Simulation summary

Cs2KCrH6 (Fm-3m) was studied in r2SCAN + SOC, where its m$_{orb}$(Cr) for M ∥ [1 1 $\bar{1}$] equals -0.019 Bohr magnetons and its m$_{orb}$(Cr) for M ∥ [1 $\bar{1}$ 0] equals -0.019 Bohr magnetons.